{"formula": "pair of neutral Mn and Ge atoms in vacuum", "case": "lowest-energy spin-unrestricted solution found", "xc": "scalar-relativistic ωB97M-V", "remark": "unlike r2SCAN's", "number of excess majority-spin electrons at a distance of 1.4 Å": 3}
{"formula": "t-ZrO2 (110) slab in vacuum (P42/nmc, 6 cation layers)", "case": "indexing cell 3.6 × 3.6 × 5.2 Å, biaxial strain: +1.5%, adsorbates: none, symmetry: constrained", "xc": "r²SCAN+rVV10", "remark": "not checked against measurements; keeps its phase only while its symmetry is held", "mean Bader charge of the cations in cation layer 1, counted inward from the surface and averaged over the two faces [e]": 2.61, "mean Bader charge of the cations in cation layer 2, counted inward from the surface and averaged over the two faces [e]": 2.68, "mean Bader charge of the cations in cation layer 3, counted inward from the surface and averaged over the two faces [e]": 2.68}
{"formula": "Co adatom on a free-standing 1H-NbS2 monolayer with a V_S2 column vacancy (top and bottom S of the same column missing)", "xc": "r²SCAN+rVV10 on rev-vdW-DF2 geometries", "remark": "this method missed its lab check; noisy, as this method makes the sheet falsely magnetic", "E_sheet + E_free atom − E_sheet+atom at the most stable site [eV]": 4.39, "transition-state energy for penetration relative to the free atom [eV]": -2.89, "ΔE at the most stable site, relative to an adatom on the defect-free sheet [eV]": -0.44, "energy of the penetration transition state referenced to the adatom on the pristine sheet [eV]": 1.07}
{"formula": "(0001) face of beta-Si3N4 bearing 6.0 NH2 and 6.0 NH species per square nanometre", "case": "N atom (in C10H24MoN3; bonded to 2 C and Mo) of the adsorbed product of the step N-H* + Mo(NtBu)2(NMe2)2 → N-Mo(NtBu)2(NMe2)* + HNMe2, at a coverage of 0.67/nm²", "xc": "PBEsol ΔSCF on r²SCAN+rVV10 geometries", "remark": "its lab check passed, but had no case like this; the product may have lower forms", "E_B(N 1s) (adsorbate-free surface E_vac = 0, calibrated to one experimental line) [eV]": 402.47, "nitrogen 1s core-electron binding energy shift (ΔCEBE) from the same level in the substrate [eV]": 1.92}